DFT-PBEsol run on hydroxylated α-cristobalite SiO2(101) (single silanols, 4.9 OH/nm²), band of the Si-O stretch of OH bonded to Si (mixed with the bend of OH bonded to Si; motion of the slab's own bonds; 8 modes per cell) at the reacting site before the step O-H* + HfI4 → O-HfI3* + HI, in-plane cell area of 1.6 nm² (remark: such values missed their lab check in r2SCAN+rVV10) finished: mean harmonic wavenumber weighted by IR intensity = 910 cm^-1